Calculated properties

Compound & Symmetry & Functional & Result \\
\hline
SrGeN$_2$ & P2$_1$/c & DFT-r2SCAN & V$_{zz}$ at the Sr nucleus -7.31 ×10²¹ V/m²; electric field gradient asymmetry η at the strontium nucleus 0.70; magnitude of the Sr quadrupole coupling constant 53.9 MHz; highest nuclear quadrupole resonance frequency of strontium 8.62 MHz; V$_{zz}$ at the Ge nucleus 5.45 ×10²¹ V/m²; electric field gradient asymmetry η at the germanium nucleus 0.53 \\
Y3CoIn3Sn2 & P-62m & DFT-r2SCAN & V$_{zz}$ at the In nucleus -13.1 ×10²¹ V/m²; electric field gradient asymmetry η at the indium nucleus 0.17; magnitude of the In quadrupole coupling constant 244 MHz; highest nuclear quadrupole resonance frequency of indium 40.5 MHz; V$_{zz}$ at the Sn nucleus -14.2 ×10²¹ V/m²; electric field gradient asymmetry η at the tin nucleus 0.00 \\